Formula	Case	Method	Remark	Result
o-phase Hf0.5Zr0.5O2 MIM stack (TiN(111) electrodes, O excess of 5.6 atoms nm⁻²)	Hf atom (bonded to 1 N at 2.01 Å and 6 O at 2.10 to 2.38 Å; bonded to the added N; 2.9 Å into the orthorhombic Hf0.5Zr0.5O2 from the electrode's outer plane that the polarization points towards) at N on O's site (4.0 Å into the orthorhombic Hf0.5Zr0.5O2 from the electrode's outer plane that the polarization points towards) in a stack	LAK ΔSCF on r2SCAN geometries	atoms' shifts narrowly missed their lab check; one small model of the interface; the oxide has a head-to-head domain wall; a final state screened by an electron from the metal, up to 1 eV under the poorly screened one; the oxide's binding energies are probably too high	ΔE_B(Hf 4f) relative to HfF4 vapor (solid referred to the Fermi level, vapor to the vacuum level) -8.08 eV
amorphous Al2O3 film on bixbyite-phase In2O3(001)	added Hf atom (bonded to 6 O at 2.04 to 2.22 Å; 3.7 Å into the bixbyite In2O3 from the interface) at Hf on In's site with added H (charge +2; 3.6 Å into the bixbyite In2O3 from the interface) in a stack	PBEsol ΔSCF on HSE06 geometries	atoms' shifts narrowly missed their lab check; one small model of the interface	difference of the Hf 4f binding energy from that of gaseous HfF4 (the solid's counted from the valence band maximum of bixbyite In2O3, and the gas's from the vacuum level) -10.07 eV